First-principles data

Formula & System & Method & Smallest-magnitude principal value of the ⁷Li hyperfine tensor [MHz] & Intermediate-magnitude principal value of the ⁷Li hyperfine tensor [MHz] & Largest-magnitude principal value of the ⁷Li hyperfine tensor [MHz] \\
\hline
GaN & Ca$_{Ga}$-Li$_{Ga}$ complex, charge -2, spin 1/2, about Cs symmetry, nucleus: Li with 4 N at 1.99 to 2.07 Å, part of the defect, 2.07 Å from the atom with the most spin & hybrid DFT (HSE06) & 2.02 & -5.94 & -6.10 \\